formula; functional; log₁₀ of contact resistivity ρ_c in Ω-cm²
Sb for Si in plane 1 (site 2, with 2 Ge and 2 Si as neighbours) at a contact of amorphous Ti0.50(Si,Ge)0.50 on Si0.5Ge0.5, sample 11; a tunnelling model on HSE06+SOC; -9.19
As for Si in the film (site 11, with 4 Ti and 3 Si as neighbours) at a contact of amorphous Ti0.50Si0.50 on Si, wide sample 5; a tunnelling model on HSE06+SOC; -8.96